{"formula": "ScRb2SbS4", "sg": "No. 10", "xc": "PBEsol", "remark": "doubtful", "harmonic average of the effective mass of holes over crystal directions [m0]": 0.546}
{"formula": "InIr2Y", "sg": "No. 194", "xc": "MACE-MPA-0 (machine-learned potential)", "bulk modulus B [GPa]": 130}
{"formula": "Cu8NiCoPt4", "sg": "No. 10", "xc": "PBEsol+DMFT", "maximum dynamically screened moment of a d shell in the paramagnetic state [μB]": 1.513, "largest instantaneous d-electron local moment [μB]": 1.822, "quasiparticle mass enhancement factor m*/m_b": 4.259}
{"formula": "CdScMg2", "sg": "No. 139", "xc": "PBEsol", "V/N [A^3/atom]": 21.4}
{"formula": "Kr", "sg": "No. 225", "observed": "Kr (solid, Fm-3m): band gap 11.6 eV (single crystal)", "xc": "rVV10", "theoretical band gap [eV]": 6.75}
{"formula": "PdFeS2", "sg": "No. 187", "case": "under 4 GPa pressure", "xc": "PBEsol", "cell parameter a [angstrom]": 3.010, "theoretical density [g/cm^3]": 6.619, "average nearest-neighbor distance ⟨d_NN⟩ [angstrom]": 2.223, "shortest Pd–X distance (X in the first shell) [angstrom]": 2.247, "largest Pd–ligand distance in the first coordination shell [angstrom]": 2.247, "volume strain ε_V [%]": -3.345}
{"formula": "Y3Tl", "sg": "Pm-3m", "case": "+1.5% biaxial strain in the (111) plane, other dimensions held", "xc": "LDA", "near-Fermi-level density of states (DOS, window half-width ≈ 0.2 eV) [states/eV per atom]": 1.534, "mean Fermi speed [10⁵ m/s]": 2.218, "E(ε) − E(0) [meV/atom]": 4.840, "mean biaxial stress (tension positive) [GPa]": 1.824}
{"formula": "Au3Ag", "sg": "Pmm2", "xc": "PBEsol", "remark": "doubtful", "near-Fermi-level density of states (DOS, window half-width ≈ 0.2 eV) [states/eV per atom]": 0.319}
{"formula": "ordered Cs0.4Na0.6Br", "sg": "No. 12", "xc": "LDA", "theoretical band gap [eV]": 3.65}
{"formula": "In8Cd", "sg": "No. 139", "case": "under 2 GPa pressure", "xc": "SCAN+rVV10", "V/N [A^3/atom]": 24.1}
{"formula": "Sn6AgNi", "sg": "No. 147", "xc": "r²SCAN", "near-Fermi-level density of states (DOS, window half-width ≈ 0.4 eV) [states/eV per atom]": 0.420, "ΔE relative to the R-3 configuration [meV/atom]": 29.71}
{"formula": "GeH3BCl5NSi", "sg": "No. 11", "case": "under 3 GPa pressure", "xc": "rVV10", "harmonic average of the effective mass of holes over crystal directions [m0]": 1.944}
{"formula": "Cr5RbS8", "sg": "No. 12", "case": "(001)-plane biaxial strain: +1%", "xc": "HSE06", "maximum local spin moment [μB]": 3.094}
{"formula": "NaGaTe2", "sg": "P-4m2", "case": "on the lattice of AgGaTe2", "xc": "PBEsol", "theoretical smallest direct gap [eV]": 0.453}
{"formula": "AlNb2TiC2", "sg": "No. 194", "xc": "MS1", "V/N [A^3/atom]": 13.0}
{"formula": "C2H6Br5SeTa", "sg": "No. 36", "xc": "PET-MAD-S 1.6+D3(BJ) (machine-learned potential)", "ΔE_f [eV atom⁻¹]": -0.60}
{"formula": "Ni4Pt3Ge4", "sg": "No. 156", "case": "uniaxial strain ε = +2.4% along [0001]", "xc": "PBEsol", "V/N [A^3/atom]": 14.0}
{"formula": "HMnOCl", "sg": "No. 36", "xc": "HSE06", "net magnetization [μB/atom]": 0.00}
{"formula": "AlYZnSeTe3", "sg": "No. 1", "xc": "MACE-MPA-0 (machine-learned potential)", "V/N [A^3/atom]": 31.5}
{"formula": "Pt2Pd3Si4", "sg": "P3m1", "xc": "HSE06", "near-Fermi-level density of states (DOS, window half-width ≈ 0.2 eV) [states/eV per atom]": 0.291}
{"formula": "Pb5Pt2", "sg": "No. 166", "xc": "HISS+SOC", "V/N [A^3/atom]": 26.4}
{"formula": "Au4Ti", "sg": "No. 87", "case": "(001)-plane biaxial strain: +2%", "xc": "HSEsol", "remark": "doubtful: the average over energy may be far from the value at the Fermi level itself, and can even change the other way", "near-Fermi-level density of states (DOS, window half-width ≈ 0.2 eV) [states/eV per atom]": 0.257}
{"formula": "Sn3PdP4", "sg": "No. 7", "xc": "PBEsol", "ΔE_f [eV atom⁻¹]": -0.06}
{"formula": "ZnNi2AuSc4", "sg": "No. 166", "xc": "WC", "near-Fermi-level density of states (DOS, window half-width ≈ 0.2 eV) [states/eV per atom]": 0.779}